{"compound": "an O vacancy near the interface of HfO2/SiO2 on Si(001) (model 2)", "system": "4.6 Å into the amorphous HfO2 from interface 3, the second interface of SiO2 with HfO2, at a site bonded to 3 Hf", "method": "HISS", "remark": "one site in one model; shallow levels aren't counted; a lower structure may be missing", "stable charge across the gap of Si [e]": 2}